DFT results

Calculations on the neutral complex [Sb(C₆H₆O₇)(OH)] in water (distorted seesaw, singlet, ligand bound by 1 alcohol O and 2 carboxyl O, protonated at carboxyl O ×2; ligand, in any protonation state: citrate) with B3LYP-D4/C-PCM with no outer waters yield a bond length from Sb to the ligand's alcohol O of 2.018 Å, a shortest distance from Sb to a coordinated carboxyl O atom of 2.094 angstrom, a length of the longest antimony–carboxyl oxygen bond of 2.892 angstrom and a Sb–O distance to the hydroxido ligand of 1.998 angstrom.